Task: estimate the r2SCAN meta-GGA result for Si3B (I-42d) (no spin).
Answer: cell volume per atom 16.0 Å^3/atom